DFT results

beta-trisilicon tetranitride, nearest-neighbor C$_\text{Si}$–Ti$_\text{Si}$ pair, charge +1, spin 1/2, about C1 symmetry, nucleus: N with 2 Si at 1.72 Å and 1 Ti at 1.88 Å, 2.77 Å from the atom with the most spin / DD-PBE0 on HSE06 geometries / isotropic ¹⁴N hyperfine coupling a: 7.26 MHz / axial ¹⁴N hyperfine coupling b (A∥ = a + 2b): 4.28 MHz / quadrupole coupling eQVzz/h of ¹⁴N: 0.82 MHz / net spin on the atom (in its Voronoi cell): 0.075 electrons
rhodium aluminide [Pm-3m, cubic], point defect Ti$_\text{Al}$, Δμ$_i$ ≤ 0 and vacancy E$_f$ ≥ 0 as the only bounds on the rich limits, no limits from other compounds / optB86b-vdW on r2SCAN geometries (remark: not checked against measurements) / solution energy (Rh-rich, Ti from bulk Ti): -1.59 eV / solution energy (Al-rich, Ti from bulk Ti): 0.14 eV